Calculated properties

CrFeNi2P2 (P-62m), biaxial ε∥ = +1.5%, (0001) plane by GGA-PBE -> net magnetic moment μ 0.62 μ_B/atom
Zr2TiSnS8 (C2/c) by PET-OMat-S+D3(BJ) (machine-learned potential) -> transverse wave speed cT in a polycrystalline solid 2.718 km s⁻¹, elastic Debye temperature θD 321.2 K